Calculated properties

With r2SCAN+rVV10, we obtain for one Cl atom on free-standing monolayer h-BN with a six-atom hole (one ring) whose 6 rim atoms each carry one H a zero-point-energy correction to the through-sheet barrier measured from the adsorption minimum of -0.02 eV.